DFT (PBEsol) predicts that CuNi2O3 [#12] (-0.8% uniaxial strain along [001]) has a volume of 8.9 Å³/atom.